First-principles data

At the HSE06 hybrid DFT level, Rb<sub>5</sub>H<sub>3</sub>Cl<sub>2</sub>(010) surface [C2/m] (t<sub>film</sub> = 4.3 Å) shows a film thickness measured between the outermost atomic centers of 3.010 Å and a shortest interatomic distance of 2.726 Å. According to r2SCAN meta-GGA, SrGaSiH(11-20) surface [P3m1] (t<sub>film</sub> = 4.2 Å) has a film thickness measured between the outermost atomic centers of 4.342 Å. At the DFT (PBEsol) level, ordered Zr<sub>0.5</sub>Ti<sub>0.5</sub>Mn<sub>2</sub>(10-10) surface [P-3m1] (t<sub>film</sub> = 12.4 Å) shows a film thickness measured between the outermost atomic centers of 11.28 Å. At the r2SCAN meta-GGA level, the (10-11) surface of Ni2H [P-3m1] (9.6 Å film) shows a film thickness measured between the outermost atomic centers of 8.595 Å and a shortest interatomic distance of 1.732 Å. At the r2SCAN meta-GGA level, the (100) surface of Sr2TeH2 [I4/mmm] (8.2 Å film) shows a film thickness measured between the outermost atomic centers of 6.222 Å and a shortest interatomic distance of 2.313 Å. At the HSE06 hybrid DFT level, BaAlSnH(11-20) surface [P3m1] (t<sub>film</sub> = 11.4 Å) shows a film thickness measured between the outermost atomic centers of 11.43 Å and a shortest interatomic distance of 1.651 Å. According to HSE06 hybrid DFT, KNaPH(11-20) surface [P3m1] (t<sub>film</sub> = 12.4 Å) has a film thickness measured between the outermost atomic centers of 10.82 Å and a shortest interatomic distance of 1.439 Å. According to DFT (PBEsol), AcOH(10-10) surface [R-3m] (t<sub>film</sub> = 7.2 Å) has a film thickness measured between the outermost atomic centers of 6.408 Å and a shortest interatomic distance of 2.141 Å. At the r2SCAN meta-GGA level, PdCu<sub>4</sub>Zn<sub>5</sub>(110) surface [P4/mmm] (t<sub>film</sub> = 4.2 Å) (remark: doubtful: the cells may differ in a second way, such as a distortion that only some of them made, so their differences needn't come from the stated change) shows a film thickness measured between the outermost atomic centers of 2.485 Å. According to r2SCAN meta-GGA, BaSr<sub>2</sub>Ca<sub>3</sub>(110) surface [P4/mmm] (t<sub>film</sub> = 13.0 Å) (remark: doubtful: the cells may differ in a second way, such as a distortion that only some of them made, so their differences needn't come from the stated change) has a film thickness measured between the outermost atomic centers of 11.20 Å. At the r2SCAN meta-GGA level, the (10-10) surface of TiNb2Ru3 [P-3m1] (15.2 Å film) (remark: doubtful: the cells may differ in a second way, such as a distortion that only some of them made, so their differences needn't come from the stated change) shows a film thickness measured between the outermost atomic centers of 14.03 Å. At the r2SCAN meta-GGA level, Mg<sub>2</sub>YCu<sub>2</sub>Ge<sub>2</sub>(11-20) surface [R-3m] (t<sub>film</sub> = 6.3 Å) shows a film thickness measured between the outermost atomic centers of 4.896 Å. According to r2SCAN meta-GGA, BaHOBr(010) surface [Pnma] (t<sub>film</sub> = 6.5 Å) has a film thickness measured between the outermost atomic centers of 7.388 Å and a shortest interatomic distance of 0.962 Å. According to HSE06 hybrid DFT, LuH<sub>2</sub>O<sub>2</sub>Cl(010) surface [P2<sub>1</sub>/m] (t<sub>film</sub> = 6.9 Å) has a film thickness measured between the outermost atomic centers of 8.043 Å and a shortest interatomic distance of 0.959 Å. According to HSE06 hybrid DFT, NaCaCoH<sub>6</sub>(110) surface [F-43m] (t<sub>film</sub> = 9.8 Å) has a film thickness measured between the outermost atomic centers of 9.379 Å and a shortest interatomic distance of 1.528 Å. According to HSE06 hybrid DFT, a (110) slab of carbon nitride imide (HC<sub>2</sub>N<sub>3</sub>) (t<sub>film</sub> = 7.7 Å) has a film thickness measured between the outermost atomic centers of 6.393 Å and a shortest interatomic distance of 1.022 Å.